Simulation summary

* tetragonal VZr2N3 (vanadium zirconium nitride) (#139): PBEsol (remark: not the ground state) elastic constant C12 203.0 GPa, elastic constant C13 107.4 GPa, elastic constant C33 515.4 GPa, elastic constant C44 104.8 GPa, Poisson's ratio (Hill average) 0.258, longitudinal speed of sound in a polycrystal 7.963 km/s
* cubic intermetallic TaWTi2 (#216): PBEsol elastic constant C12 153.9 GPa, elastic constant C44 55.62 GPa, largest spin moment on one atom 0.102 μB, Drude plasma energy (mean over directions) 6.833 eV, resistivity times mean free path, ρλ (mean over directions) 4.541 10⁻¹⁶ Ω m², Poisson's ratio (Hill average) 0.375